At the vdW-DF3-opt1 level, the point defect Ga(In)^× (site 2 of 3) in indium gallium nitride (In3Ga2N5) [No. 160] (30 atoms per supercell) shows a calculated occupied-unoccupied gap of 0.018 eV. According to HISS, Si8Ge5Sn3 [P3m1] has a calculated occupied-unoccupied gap of 0.190 eV. According to HSE06, Ge4Sb4S5Te5 [No. 1] (remark: doubtful: the k-points may have missed a band edge, or a crossing of bands) has a calculated occupied-unoccupied gap of 0.161 eV. According to HSE06, Cu substituting for Co in CoSnF6 [R-3] (1 in 4) has a calculated occupied-unoccupied gap of 2.731 eV, a net spin magnetisation per cell of 10 Bohr magnetons and a highest spin moment of any atom of 2.793 Bohr magnetons. At the LDA level, Sn5Ge8Si [No. 8] shows a calculated occupied-unoccupied gap of 0.000 eV. According to PBEsol, Cd substituting for Bi (site 1 of 2) in Bi3InTe6 [Cmc21] (1 in 12) has a calculated occupied-unoccupied gap of 0.000 eV. At the PBEsol level, the point defect Ge(Pb) (site 1 of 3) in magnesium lead tin sulfide (MgPb3Sn2S6) [No. 156] (1 of 9 replaced) shows a calculated occupied-unoccupied gap of 0.000 eV. At the PBEsol level, Pb substituting for In (next to 4 As) in In3Ga3As5Sb [Pmm2] (1 in 6) shows a calculated occupied-unoccupied gap of 0.000 eV. At the HSE06 level, the point defect Al(Pb) in pyrite-type PbO2 (1 of 16 replaced) shows a calculated occupied-unoccupied gap of 0.150 eV, a net spin magnetisation per cell of 1 Bohr magnetons and a highest spin moment of any atom of 0.513 Bohr magnetons. According to PBEsol, the point defect Ti(Cr) in chromium vanadium molybdenum oxide (CrVMoO7) [No. 2] (1 of 4 replaced) has a calculated occupied-unoccupied gap of 0.000 eV. According to HSE06, lanthanum zinc chromium oxide (La2ZnCrO6) [No. 148] has a calculated occupied-unoccupied gap of 2.496 eV and a highest spin moment of any atom of 1.968 Bohr magnetons. According to WC, the point defect P(Al)^× (site 2 of 3) in In3Al3PSb5 [No. 156] (36 atoms per supercell) has a calculated occupied-unoccupied gap of 0.000 eV.